crystal & case & theory & remark & preferred charge state in the p-type limit (Fermi level at the Al₀.₂₅Ga₀.₇₅N VBM) [e] & charge state with the lowest formation energy for EF at the CBM of Al₀.₂₅Ga₀.₇₅N [e] \\
\hline
near-interface V_N–F defect in the Al₂O₃/Al₀.₂₅Ga₀.₇₅N(0001) stack & Ga-face Al₀.₂₅Ga₀.₇₅N(0001)/Al₂O₃, interface no. 1, 1.5 Å on the Al₀.₂₅Ga₀.₇₅N side & r²SCAN & one site in one model; shallow levels aren't counted & 2 & 0.00 \\
a Ga dangling bond (backed by three N) with added OH near the interface of SiO2 on the polar faces of Al0.25Ga0.75N & 0.6 Å into the Al0.25Ga0.75N from interface 1, the metal face, (0001), of Al0.25Ga0.75N against SiO2 & HISS & one site in one model; shallow levels aren't counted; a lower structure may be missing; the passivant also bonds to other atoms & 2 & 0.00 \\
Ga on Si's site near the interface of Si3N4 on the polar faces of Al0.25Ga0.75N & 4.0 Å into the amorphous Si3N4 from interface 1, the metal face, (0001), of Al0.25Ga0.75N against Si3N4, at a site bonded to 4 N & HISS & one site in one model; shallow levels aren't counted; its rebonding leaves an atom further out short of a bond & 1 & -1 \\